DFT results

[r2SCAN] Ni substituting for Si at the (114)[1-10] symmetric tilt grain boundary in C11b WSi2, one solute atom per 0.82 nm² (remark: not checked against measurements): solute segregation energy to the energetically preferred site from a substitutional site in bulk WSi2 (negative if bound) = -1.98 eV